First-principles data

Crystal & Space group & Case & Method & Remark & Result \\
\hline
dried amorphous SiO2, with strained, exposed Si and 1.4 free OH per nm² & - & reaction O-H* + InMe3 → O-InMe2* + CH4 (first ligand exchange), periodic cell with a 1.45 nm² cross section & r²SCAN+rVV10 & one patch of a glass that a learned potential made & length of the new In-O bond in the product 2.07 Å \\
vacancy-compensated Li-doped wurtzite ZnO (Li on 8.33% of cation sites, vacancies on 4.17% of O sites) & - & no applied stress, one quasirandom Zn$_{44}$Li$_{4}$O$_{46}$ supercell, single-domain homogeneous reversal by way of the h-BN-type structure & DFT (LDA) & not checked against measurements & switching barrier 94.8 meV per formula unit; energy of the reversed state relative to the start, with the dopants left in place 17.4 meV per formula unit; spontaneous polarization (half the charge switched along c) 84.1 μC/cm² \\
cubic yttrium(III) oxide & Ia-3, No. 206 & defect pair of a substitutional F impurity at the O site and a substitutional F impurity at the O site (F$_{O}$–F$_{O}$), charge -1, spin 1/2, about C1 symmetry, nucleus: F with 4 Y at 2.34 to 2.49 Å and 1 F at 2.49 Å, part of the defect, 2.34 Å from the atom with the most spin & DFT-HSE06 & in a test radical the isotropic part was over 25% off the all-electron value & principal ¹⁹F hyperfine value (smallest in size) 3.51 MHz; principal ¹⁹F hyperfine value (middle in size) 6.62 MHz; principal ¹⁹F hyperfine value (largest in size) 10.2 MHz; core-polarization part of the isotropic ¹⁹F hyperfine coupling -0.90 MHz \\
zinc-blende CdTe & F-43m & Ru on Cd's site, net spin 3 μB at charge +1 and 4 μB at charge 0, in a metastable form at charge +1 & DFT-r2SCAN & a lower electronic state was found & mass-weighted displacement ΔQ between the charge states (+1/0) 5.50 amu^½ Å; largest displacement of an atom between the charge states (+1/0) 0.15 Å \\
titanium disilicide (TiSi$_{2}$) & Fddd, No. 70 & unsupported (001) film with a thickness of 2.98 nm, made, a < b < c setting, 14 atomic layers thick, ordered F adlayer on the top surface at 5.1 atoms/nm², T = 300 K, transport along [1-10] & RPBE on rescaled r²SCAN geometries & not checked against measurements & ballistic conductance per width 17.7 G₀/nm; ballistic conductance per cross-sectional area 0.456 ×10¹⁵ S/m²; ratio to the bulk's ballistic conductance per area 0.743; ratio to the bulk's conductivity (at the same constant relaxation time) 0.561; ratio to the clean film's ballistic conductance (along the same crystal direction) 0.972 \\
4H-carborundum & - & defect pair of a substitutional F impurity at the C site and a substitutional Ga impurity at the Si site (F$_{C}$–Ga$_{Si}$), most favourable atomic arrangement for each defect charge & DFT-r2SCAN & not checked against measurements & relaxation volume (charge 0) 8.5 Å³; slope of the formation energy with tensile biaxial strain in the (001) plane (charge 0) -72 meV/%; slope of the formation energy with tensile strain under uniaxial stress along [100] (charge 0, minimum over orientations) -68 meV/%; slope of the formation energy with tensile strain under uniaxial stress along [100] (charge 0, maximum over orientations) 51 meV/% \\
an In dangling bond (backed by two As and one O) with added OH near the interface of Al2O3 on In-terminated InAs(001) & - & 0.5 Å into the InAs from interface 2, the lower cation-terminated (001) face of InAs against Al2O3 & HISS & one site in one model; a nearby site is lower; a lower state of another sort isn't counted; the site was built around H, so may be tight; a lower structure may be missing; the passivant also bonds to other atoms; not checked against measurements & binding energy (positive if bound) relative to a free OH radical (Fermi level at the VBM of InAs) 3.05 eV; binding energy (positive if bound) relative to a free OH radical (Fermi level at mid-gap of InAs) 3.32 eV; binding energy (positive if bound) relative to a free OH radical (Fermi level at the CBM of InAs) 3.60 eV \\
elemental tantalum (Ta) & Im-3m, No. 229 & unsupported (111) film with a thickness of 2.96 nm, made, number of atomic layers N = 31 & PBEsol on rescaled r²SCAN geometries & functionals differ widely on its moments & density of states at the Fermi level 1.30 states/(eV atom) \\
Y-doped anatase TiO$_{2}$ with 1 Y on the Ti sublattice and 1 Li at interstitial sites per 16 f.u. & - & stress-free P1 structure, lowest-energy arrangement identified & DFT (LDA) & not checked against measurements & calculated band gap 2.02 eV \\
hydrogenated amorphous silicon carbide (a-SiC:H, 42 at.% H, Si$_{40}$C$_{44}$H$_{60}$ cell) & - & reaction Si-Si + H2S → Si-SH + H-Si of one molecule with one Si-Si bond, at one 2.39 Å bond picked for a low product, with the attacked Si bonded to 2 C and 2 Si, and the leaving Si to 1 H, 2 C and 1 Si at angles of 98°, 116° and 116° to the bond & PBE0-D3(BJ) on r²SCAN+rVV10 geometries & the same calculation in r2SCAN+rVV10 missed its lab check on reaction energies; the glass is a bond-switching model & reaction energy (from the free gas and the empty glass, negative if favourable) -0.13 eV \\
amorphous In-Ga-Zn oxide (In:Ga:Zn = 3:1:1) & - & Zn atom (bonded to 4 O at 1.92 to 2.02 Å), defect-free, quenched sample 6 & DFT-r2SCAN & such values missed their lab check; a learned potential made the glass & quadrupole coupling C_Q of ⁶⁷Zn -14.6 MHz; field-gradient asymmetry η 0.32 \\
germanium (Ge) & - & Cr interstitial (Cr$_{i}$), RTA at 300 K, q = +1, S = 5/2, n$_{def}$ = 1×10²⁰ cm⁻³, without phonon–carrier scattering & HSE06 (partly with r²SCAN force constants) + T-matrix and Boltzmann transport & the same calculation in r2SCAN missed its lab check on dopants that give free carriers; leaves out scattering by the defect's spin or reorientation & phonon frequency (below which 50% of the heat is carried) 1.1 THz; phonon mean free path (below which 50% of the heat is carried) 910 nm \\
amorphous indium gallium oxide with an atomic In:Ga ratio of 1:2 & - & O atom (bonded to 2 In and 2 Ga; 2.71 Å from the defect) at interstitial H (charge +1; as a hydroxyl; nearest metals Ga at 2.4 Å, Ga at 2.4 Å, Ga at 3.0 Å, Ga at 3.1 Å and In at 3.4 Å) & DFT-r2SCAN & such values missed their lab check; a learned potential made the glass & quadrupole coupling C_Q of ¹⁷O -2.02 MHz; field-gradient asymmetry η 0.45 \\
substitutional F at the O site in a-InGaZnO with In:Ga:Zn = 1:2:1 & - & O site, d(Ga–O) = 1.82, 1.90 Å and d(In–O) = 2.20 Å in the defect-free cell & DFT-r2SCAN & a learned potential made the glass; not checked against measurements; one site in one model & Fermi level, counted upwards from the conduction band minimum, at which the ion takes two electrons and parts into a neutral O vacancy and a distant ion (charge +1) 0.63 eV \\
amorphous-phase In$_{2}$O$_{3}$ & - & reaction In-O + H2S → In-SH + H-O of one molecule with one In-O bond, one typical site with d(In–O) = 2.1 Å, CN(attacked In) = 5 O, CN(leaving O) = 4 In, ∠In–O–In = 99°, 106° and 126° to this bond & PBE0-D3(BJ) on r²SCAN+rVV10 geometries & not checked against measurements; a learned potential made the glass; other bonds change too; the search is unsure in glasses with a metal; includes a lasting rearrangement of the glass & energy of the molecule beside the bond before it reacts (relative to the free gas and the empty glass) 3.49 eV \\
zinc-blende ZnS & F-43m, No. 216 & Cl$_{i}$ migration, path: the lowest for long-range travel, charge -1 & DFT-r2SCAN & not checked against measurements & migration barrier 0.40 eV; migration volume (positive if pressure raises the barrier) -5.6 Å³; slope of the migration barrier with tensile biaxial strain in the (001) plane (minimum over orientations) 19 meV/%; slope of the migration barrier with tensile biaxial strain in the (001) plane (maximum over orientations) 29 meV/%; slope of the migration barrier with tensile strain under uniaxial stress along [110] (minimum over orientations) -64 meV/%; slope of the migration barrier with tensile strain under uniaxial stress along [110] (maximum over orientations) 94 meV/% \\